DFT results

Calculations on MgZrNi [P-62m] with DFT-HSE06 yield a heat of formation of -0.17 eV/atom. Calculations on a B-for-C substitution (B_C) (next to 2 Hf and 4 V) in Hf2VC3 [I4/mmm] (1 in every 15 substituted) with DFT-r2SCAN yield an electronic DOS in a window of about ±0.4 eV centered on the Fermi energy of 0.314 states/eV per atom. Calculations on the (100) surface of Ta8W [I4/mmm] (14.7 Å film) with DFT-r2SCAN yield a surface formation energy of 2.68 J m⁻². With r2SCAN+D3(BJ)-ATM, we obtain for a H-for-O substitution (H_O) (next to 4 La) in La2Sn2O7 [Fd-3m] (1 in every 28 substituted) an energy of substitution of 6.48 eV.